Calculated properties

| crystal | space group | system | theory | remark | result |
|---|---|---|---|---|---|
| α-cristobalite SiO₂(101) slab bearing 4.9 single silanols (≡Si-OH) per square nanometer of surface | - | band of the bend of OH bonded to Hf and Si (one mode per cell) at the reacting site after the step O-HfBr3* + H2S → O-HfBr2(SH)* + HBr (earlier: HfBr4 binds at O-H and loses Br as HBr), cell area 1.6 nm² | r2SCAN+rVV10 | such values missed their lab check in r2SCAN+rVV10; the product may have lower forms | harm. freq. 1098 cm-1 |
| Ti-site Bi in amorphous TiSi | - | mean value over the sites sampled | r²SCAN | not checked against measurements; a learned potential made the glass | site-substitution energy against elemental bulk Bi and Ti 3.04 eV |
| O_i defect in amorphous In-Zn oxide, cation ratio In:Zn = 1:3 | - | at a site where it rests at charge 0 as a peroxide ion, with O bonded to Zn at 2.01 Å, Zn at 2.09 Å, In at 2.21 Å, and O bonded to Zn at 1.97 Å, In at 2.15 Å, Fermi level at the conduction band minimum, against ½O2 | HSE | a learned potential made the glass; not checked against measurements, and a related check on crystals missed; a single hole may be bound too weakly; one site in one model | E^f (q = -1) 0.80 eV |
| sinoite (disilicon dinitride oxide) | - | fluorine substitutional on oxygen (F_O), N↑ − N↓ equivalent to 1 μB at q = 0 and 0 μB at q = -1, higher-lying local minimum at q = 0 | HSE | one charge is never the lowest (negative U); it has rearranged away from the named sites; one vibration describes it poorly; such barriers missed their lab check, and real ones can be far lower | classical electron capture barrier at charge 0 from the configuration coordinate diagram 0.06 eV; electron capture barrier from Marcus theory (initial charge state 0) 0.09 eV; hole capture barrier from Marcus theory (initial charge state -1) 0.01 eV |
| clean (100) surface of TiN | - | F atom (bonded to Ti of the surface; one of 2 alike) of the adsorbed product of the step WF5* → WF4* + F* (earlier: WF6 dissociates at its bond to F), surface concentration Γ = 0.86 nm⁻² | r2SCAN ΔSCF on r2SCAN+rVV10 geometries | its lab check passed, but had no case like this; the product may have lower forms | BE(F 1s) relative to the Fermi edge with single-line experimental calibration 683.96 eV |
| Ti–O bond-breaking reaction between HF₂⁻ and TiF₃-OSi(OH)₃ (titanium silicate in the cluster approximation) under aqueous conditions | - | 3 added explicit waters, c(etchant) = 1 mol/L, via initial addition of the new group to the metal | ωB97M-V/SMD//B3LYP-D4 | this method missed its lab check; includes the metal's uptake of water; the metal may hold too few waters; forms with a further bridge, which can be much lower, were left out | Gibbs free energy of the reactant complex relative to the separated reactants at 25 °C -57.9 kJ mol⁻¹; Gibbs energy of activation for TS1 measured from the separated reactants (Ti-F formation and H transfer, 25 °C) -22.0 kJ mol⁻¹; G(first intermediate) − G(separated reactants) at 25 °C (intermediate with the bond intact and a new non-water group on the metal) -75.8 kJ mol⁻¹; ΔG_TS2 relative to the free reactants (Ti-F bond forming, T = 25 °C) -43.0 kJ mol⁻¹; G_rel of intermediate 2 after coordination of a new non-water ligand to the metal and before bond cleavage (25 °C, reference: separated reactants) -70.6 kJ mol⁻¹; IM3 free energy (ΔG) measured from the separate reactants at 25 °C with a new group other than water attached to the metal before bond cleavage -91.2 kJ mol⁻¹ |
| β-phase Si₃N₄(0001) with 6.0 Si-H and 6.0 NH per square nanometre | - | etch step (*N)2(*NH)SiH + HF(g) + H2O(g) → (*N)(*NH)SiHF + *NH + H2O(g) (HF breaking the Si-N back bond (to *N), with H2O as the proton's relay), 1.50 nm² surface cell | r2SCAN+rVV10 | this method missed its lab check on barriers | reaction barrier measured from the adsorbed initial state 0.95 eV; relative TS energy (separated reactants = 0) -0.10 eV; ΔE‡_rev (adsorbed products → TS) 0.30 eV |
| a free-standing (011) film of 8 cation layers cut from polar orthorhombic (Pca21) HfO2 | - | polar axis c, with 4 H2O taken up on each face and 1 × (H⁺ taken off on the positive face and H⁺ added on the negative face) per 37 Å² cell | r2SCAN+rVV10 | not checked against measurements; some molecules are loosely bound and turn easily; sensitive to the arrangement of H; the k-mesh can miss a band edge | ionization potential of the negatively polarized surface 6.23 eV; P+ surface electron affinity 2.10 eV; P− surface electron affinity 1.30 eV |
| reaction AlH2(dmap)* → AlH(dmap)* + H* on Al/Cu-terminated θ-CuAl2(101) | - | dmap: 1-dimethylamino-2-propoxide | rev-vdW-DF2 | this method missed its lab check; a bond is so stretched that an adsorbate may be little more than its pieces; the path may not begin at the reactant's pose | activation energy from the adsorbed reactant 0.28 eV |
| clean rutile GeO₂ (110) surface | - | ordered monolayer of the carboxylic acid C13H26O2 (R-COOH → RCOO* + H*, R = dodecyl, H* on a surface anion), coverage 4.2 molecules nm⁻², 3 per surface cell | rev-vdW-DF2 | not checked against measurements; sensitive to the slab's thickness; protons moved, so the layer isn't quite the equation's product | energy change per molecule on reaction of the gas with the uncoated surface (negative if energy is released) -2.66 eV; area-normalized reaction energy with respect to the uncoated substrate and the vapor (negative values favorable) -11.2 eV/nm² |
| cleavage of the Si–N bond by HF in water for the SiF₃-NHCH₃ cluster model of SiCN | - | 1 M etchant, 3 more waters treated explicitly, associative channel | ωB97M-V/C-PCM//B3LYP-D4 | this method missed its lab check | Gibbs free energy of the reactant complex relative to the separated reactants at 25 °C 28.3 kJ mol⁻¹; Gibbs free energy of the first transition state (Si-F bond formation and 2 H transfers) relative to the separated reactants at 25 °C 35.6 kJ mol⁻¹; Gibbs free energy of the first intermediate (adduct) relative to the separated reactants at 25 °C 12.4 kJ mol⁻¹; Gibbs free energy of the second intermediate (adduct) relative to the separated reactants at 25 °C -62.2 kJ mol⁻¹; G(TS3, Si-O forming) − G(separated reactants) at 25 °C -49.1 kJ mol⁻¹; relative free energy ΔG of the adduct INT3 at 25 °C with the separated reactants as reference -81.3 kJ mol⁻¹ |
| hexagonal lanthana | P3̄m1, #164 | lanthanum vacancy defect neighboring a silicon substitutional on lanthanum (Vac_La–Si_La), charge -2, C1 but nearly Cs symmetry, local vibrational mode: the 3rd highest of 5 | PBEsol at r2SCAN's lattice | its lab check passed, but had no case like this | harm. freq. 790 cm-1 |